First-principles data

MnFe2PdCo2 (space group P4mm, tetragonal)
functional: r2SCAN+rVV10
remark: doubtful: it relaxed to a cell whose proportions differ from the given one's by over 8%
formation energy: -0.23 eV/atom

Fe6GaIn (space group P4/mmm)
functional: WC
remark: doubtful: it includes the strain energy of another functional's geometry
formation energy: 0.05 eV/atom

CaZnSn4 (space group Immm, orthorhombic)
functional: DFT-PBEsol
formation energy: -0.24 eV/atom

BaAl2ZrO6 (space group R32, rhombohedral)
functional: MS1
remark: doubtful: it includes the strain energy of another functional's geometry
formation energy: -3.03 eV/atom

cubic perovskite strontium molybdenum trioxide
functional: rMS-RPBEl
formation energy: -2.20 eV/atom
observed: formation enthalpy = -306 kcal/mol, or -2.65 eV/atom (298 K)

Mn7Fe (space group Fm-3m, cubic)
functional: RPA@PBEsol
remark: doubtful: it includes the strain energy of another functional's geometry
formation energy: 0.08 eV/atom

Nb3Si4C7 (space group R3m, rhombohedral)
functional: SevenNet-0 (machine-learned potential)
formation energy: -0.11 eV/atom

PAt3 (space group R-3)
functional: rev-vdW-DF2
formation energy: -0.16 eV/atom